Computed values

| Crystal | Symmetry | System | Method | Remark | Result | experiment |
|---|---|---|---|---|---|---|
| AlBNAs | R3m | - | HSE | - | calculated E_gap 1.02 eV | - |
| Bi2SeTe2 | C2/m | - | HSE06+D3(BJ) | - | calculated E_gap 0.40 eV | Bi2SeTe2 (R-3m): band gap 0.3 eV (n-type) |
| V2MoTe6 | C2/m | under uniaxial strain of -2.25% in the [010] direction | SOGGA | - | DOS near EF (about ±0.2 eV) 0.499 states/eV per atom | - |
| Cd6ZnS7 | R3m | - | HSE | - | calculated min. direct gap 2.163 eV | - |
| A15 Mo3Pt | - | - | HISS | - | calculated E_gap 0.00 eV | band gap 0 eV (A15, a metal, no gap) |
| PbCaF4 | I4_1/amd | - | GGA-PBEsol | - | calculated min. direct gap 4.856 eV | - |
| HfPdTe4 | P-3m1 | - | r²SCAN | - | mean atomic volume 29.8 Å^3/atom | - |
| CuNb2S5O | P1 | under uniaxial strain of +4.5% in the [010] direction | GGA-PBEsol | without LO-TO splitting | ω_max(Γ) 662 cm^-1 | - |